ScAlN2 (space group P4/mmm), +3.6% biaxial strain in the (001) plane by DFT (LDA) -> theoretical smallest direct gap 0.484 eV
Al<sub>6</sub>As<sub>5</sub>Sb (space group C222) by GFN1-xTB (tight binding) -> elastic Debye temperature 297.7 K
SnGeSi (space group C2/m) by rev-vdW-DF2 -> theoretical band gap 0.00 eV
antiperovskite potassium auride oxide by DFT-PBEsol -> theoretical band gap 0.48 eV
InGaV<sub>2</sub>O<sub>8</sub> (space group C2/m) by DFT-PBEsol -> mean electronic relative permittivity 4.296, long-wavelength refractive index (mean over directions) 2.073
Al4PN3 (space group P-43m) by DFT (LDA) -> longitudinal speed of sound in a polycrystal 9.514 km/s, transverse speed of sound in a polycrystal 5.416 km/s, elastic Debye temperature 776.8 K
MgCdZn<sub>3</sub>S<sub>5</sub> (space group R3m), +2% biaxial strain in the (0001) plane by DFT (r2SCAN) (remark: without LO-TO splitting) -> highest zone-center phonon 387 cm-1
LaCuOS (space group Cmme) by PBE0 -> theoretical smallest direct gap 3.172 eV [measured: LaCuOS (P4/nmm): band gap = 3.1 eV (298 K)]